First-principles data

At the LAK on r2SCAN geometries level, an H atom (neighbours Ga at 1.53 Å (which has 3 O); nearest O at 2.73 and 2.89 Å; H at 2.00 Å) at an O vacancy holding two H (charge 0; as two H on metals; the missing O was bonded to 1 In, 1 Ga and 1 Zn; nearest metals Ga at 2.0 Å, Zn at 2.2 Å, In at 2.2 Å, Ga at 3.0 Å and Zn at 3.7 Å) in amorphous InGaZnO4 of low density (4.75 g/cm³) (remark: such values missed their lab check, which had only other elements; a learned potential made the glass) shows a ²H quadrupolar coupling constant (C_Q) of 0.086 MHz and an asymmetry parameter η of the electric field gradient tensor of 0.02. According to HSE06, polar orthorhombic (Pca21) ZrO2 with Tm on 18.8% of the cation sites and compensating vacancies on 4.69% of the O sites (zero external stress, one Zr26Tm6O61 SQS supercell, one domain, index 1 for the long axis and 3 for the polar axis, pointing along P relative to fluorite) (remark: not checked against measurements; the polar phase is strongly distorted; functionals disagree widely) has a 33 component of the piezoelectric stress tensor e of 0.26 C/m2. According to r2SCAN + T-matrix and Boltzmann transport, an interstitial Fe atom in zinc-blende Ge0.5Si0.5 (1×10²⁰ neutral defects per cm³, each with 2 unpaired electrons, host modeled as ordered) (remark: this method missed its lab check; leaves out scattering by the defect's spin or reorientation; the real, disordered material conducts heat much less well) has a mean defect scattering rate of 0.5 THz phonons of 0.0070 ns⁻¹, a mean defect scattering rate of 1 THz phonons of 0.13 ns⁻¹, a mean defect scattering rate of 1.5 THz phonons of 0.86 ns⁻¹, a mean defect scattering rate of 2 THz phonons of 4.1 ns⁻¹, a mean defect scattering rate of 3 THz phonons of 33 ns⁻¹ and a mean defect scattering rate of 4 THz phonons of 31 ns⁻¹. According to r2SCAN-D4//ωB97X-D3(BJ), the gas-phase dissociation LaCl3(NCMe) → LaCl2(NCMe) + Cl (NCMe: acetonitrile) (remark: not checked against measurements) has a D_0 of 4.90 eV.